Computed values

Crystal & Space group & System & Functional & Remark & Result \\
\hline
Th2O(PO4)2 (201) surface & Cmce & outermost layer O (out of ThO), subsurface a half layer of O, OP, Th (out of ThO) and O & r²SCAN & - & occupied surface-state energy relative to the VBM 1.22 eV; unoccupied surface-state position below the conduction band edge 0.36 eV; scalar surface stress ½ Tr f (positive if tensile) 0.7 N/m \\
C10H15CaNO9P2 (001) surface & P-1 & outermost layer H, subsurface O & r2SCAN+rVV10 & - & occupied surface-state energy relative to the VBM 0.19 eV; scalar surface stress ½ Tr f (positive if tensile) 0.5 N/m \\
Na2UO2(BO3) & Cmcm & (100) facet, outermost layer NaO, subsurface UO3B & r2SCAN+U & - & occupied surface-state energy relative to the VBM 0.21 eV; scalar surface stress ½ Tr f (positive if tensile) -0.5 N/m \\
Ba3W2O9 (10-11) surface & R-3c & outermost layer O (out of BaO2), subsurface BaO (out of BaO2) and O & r²SCAN & - & occupied surface-state energy relative to the VBM 0.22 eV; scalar surface stress ½ Tr f (positive if tensile) 0.6 N/m \\
Ba5Nb2O9(O2) & C2/c & (001) facet, outermost layer a half layer of O, subsurface Ba & r²SCAN & - & occupied surface-state energy relative to the VBM 0.18 eV; scalar surface stress ½ Tr f (positive if tensile) 0.9 N/m \\
Gd3ScO6 (11-20) surface & R-3 & outermost layer a half layer of Gd, subsurface O & r²SCAN & - & occupied surface-state energy relative to the VBM 0.11 eV; unoccupied surface-state position below the conduction band edge 2.11 eV; scalar surface stress ½ Tr f (positive if tensile) 0.4 N/m \\
Nd3MnAlS7 (11-20) surface & P63 & outermost layer Nd, subsurface NdS2 & r²SCAN & 4f levels left out & occupied surface-state energy relative to the VBM 0.14 eV; scalar surface stress ½ Tr f (positive if tensile) 0.2 N/m \\
BaYCuTe3 (001) surface & Cmcm & outermost layer a half layer of BaCuTe, subsurface Te & r2SCAN+rVV10 & - & occupied surface-state energy relative to the VBM 0.17 eV; scalar surface stress ½ Tr f (positive if tensile) 0.0 N/m \\
SrPO3F & P21/c & (102) surface, ending in F (out of SrPO2F) over SrPO2 (out of SrPO2F) and O & r²SCAN & - & occupied surface-state energy relative to the VBM 0.23 eV; unoccupied surface-state position below the conduction band edge 0.33 eV; scalar surface stress ½ Tr f (positive if tensile) 0.3 N/m \\
monoclinic Ba2MgSi2O7 (110) surface & - & outermost layer O, subsurface O and Si & r²SCAN & - & occupied surface-state energy relative to the VBM 0.53 eV; unoccupied surface-state position below the conduction band edge 0.31 eV; scalar surface stress ½ Tr f (positive if tensile) 0.6 N/m \\
Ga2AlN3 (100) surface & Imm2 & outermost layer Ga2AlN3, subsurface Ga2AlN3 & r²SCAN & - & occupied surface-state energy relative to the VBM 0.24 eV; unoccupied surface-state position below the conduction band edge 0.24 eV; scalar surface stress ½ Tr f (positive if tensile) -0.7 N/m \\
Cs2GeCl6 & Fm-3m & (331) surface, ending in 2 Cl over CsCl & r2SCAN+rVV10 & - & occupied surface-state energy relative to the VBM 0.25 eV; scalar surface stress ½ Tr f (positive if tensile) 0.0 N/m \\